First-principles data

CH3O adsorbed on Rh(111) with an F precoverage of 9.9 nm⁻² (1.01 nm² cell) was studied in rev-vdW-DF2, where its net Bader charge of the adsorbate equals -0.19 e, its ΔWF on adsorption equals -0.69 eV and its largest harmonic frequency of the adsorbed species equals 3056 cm^-1.
Within rev-vdW-DF2, Ir(CH2CHCH2)(CO)3 on CH2CHCH2/Ir(211) at a precoverage of 2.2 CH2CHCH2/nm² (1.82 nm² cell) (remark: it may split as it lands) is found to have a net Bader charge of the adsorbate of -0.59 e, a ΔWF on adsorption of 0.39 eV and a largest harmonic frequency of the adsorbed species of 3015 cm^-1.
CH3CH2O on CH2CHCHCH2/Ru(0001) at a precoverage of 2.0 CH2CHCHCH2/nm² (1.02 nm² cell) was studied in rev-vdW-DF2, where its net Bader charge of the adsorbate equals -0.53 e, its ΔWF on adsorption equals -0.32 eV and its largest harmonic frequency of the adsorbed species equals 3005 cm^-1.
Within rev-vdW-DF2, atomic H adsorbed on Mo(110) precovered with 1.7 PhMe per nm² (1.75 nm² cell) (remark: the search may have missed a lower arrangement of the layer) is found to have a net Bader charge of the adsorbate of -0.47 e, a ΔWF on adsorption of 0.01 eV and a largest harmonic frequency of the adsorbed species of 1125 cm^-1.
CO-precovered (3.6 nm⁻²), Si-terminated CoSi2(111) with adsorbed SiH2CH3 (1.12 nm² cell) was studied in rev-vdW-DF2, where its net Bader charge of the adsorbate equals -0.05 e, its ΔWF on adsorption equals -0.46 eV and its largest harmonic frequency of the adsorbed species equals 3034 cm^-1.
PF3 adsorbed on Ni-terminated δ-Ni2Si(100) (axes b < a < c) precovered with 1.9 PF3 per nm² (1.05 nm² cell) was studied in rev-vdW-DF2, where its net Bader charge of the adsorbate equals 0.00 e, its ΔWF on adsorption equals 0.12 eV and its largest harmonic frequency of the adsorbed species equals 835 cm^-1.
Within rev-vdW-DF2, OH adsorbate on Al/Cu-terminated θ-phase CuAl2(101) is found to have a net Bader charge of the adsorbate of -0.81 e, a ΔΦ upon adsorption (1 adsorbate per 1.41 nm²) of -0.21 eV and a largest harmonic frequency of the adsorbed species of 3692 cm^-1.
Within rev-vdW-DF2, Si3H8 adsorbed on Ru/Si-terminated CsCl-type RuSi(110) precovered with 12.3 F per nm² (0.97 nm² cell) (remark: the surface itself rearranges; the layer rearranges into a lower form than its reference; an adsorbed state may be short-lived; it may split as it lands; the layer has a lower arrangement that the search missed; may include a further rebuilding of the surface) is found to have a net Bader charge of the adsorbate of 0.39 e, a ΔWF on adsorption of -0.63 eV and a largest harmonic frequency of the adsorbed species of 2193 cm^-1.
Within rev-vdW-DF2, SiH3SiHSiH3 adsorbed on Si-terminated NiSi2(111) precovered with 1.7 PF3 per nm² (1.15 nm² cell) (remark: an adsorbed state may be short-lived) is found to have a net Bader charge of the adsorbate of 0.01 e, a ΔWF on adsorption of 0.09 eV and a largest harmonic frequency of the adsorbed species of 2141 cm^-1.
Within rev-vdW-DF2, H2 on PtSi(011) (axes b < a < c), Si termination, precovered with 12.7 Pt per nm² (1.58 nm² cell) (remark: the surface itself rearranges; the layer rearranges into a lower form than its reference; it may split as it lands; the layer is metastable) is found to have a net Bader charge of the adsorbate of 0.07 e, a ΔWF on adsorption of -0.14 eV and a largest harmonic frequency of the adsorbed species of 2506 cm^-1.
adsorbed CH2CN on CoAl(110) (mixed Al/Co termination, Al precoverage 14.3 nm⁻²) (0.91 nm² cell) was studied in rev-vdW-DF2, where its net Bader charge of the adsorbate equals -0.87 e, its ΔWF on adsorption equals -0.30 eV and its largest harmonic frequency of the adsorbed species equals 3058 cm^-1.
SiH2I2 on IrSi(011) (axes b < a < c), Si termination, precovered with 8.9 Cl per nm² (1.57 nm² cell) was studied in rev-vdW-DF2 (remark: it may split as it lands), where its net Bader charge of the adsorbate equals 0.07 e, its ΔWF on adsorption equals -0.11 eV and its largest harmonic frequency of the adsorbed species equals 2198 cm^-1.
Within rev-vdW-DF2, Mo(PF3)6 on Si-terminated tetragonal MoSi2(112) with 1.8 PF3 nm⁻² preadsorbed (1.65 nm² cell) (remark: the layer rearranges into a lower form than its reference) is found to have a net Bader charge of the adsorbate of -0.11 e, a ΔWF on adsorption of -0.02 eV and a largest harmonic frequency of the adsorbed species of 908 cm^-1.
CNH2 adsorbed on Al-terminated NiAl(100) was studied in rev-vdW-DF2, where its net Bader charge of the adsorbate equals -2.04 e, its ΔΦ upon adsorption (1 adsorbate per 1.0 nm²) equals -0.50 eV and its largest harmonic frequency of the adsorbed species equals 3348 cm^-1.